DFT (r2SCAN) predicts that CaF6Si (space group R-3, No. 148) (anion: F) has an energy of hydrolysis to HF of 0.42 eV per H₂O.
r2SCAN+U+rVV10 predicts that CaCr8F48Mg3 (space group P-1, No. 2) (anion: F) has an energy of hydrolysis to HF of -2.77 eV per H₂O.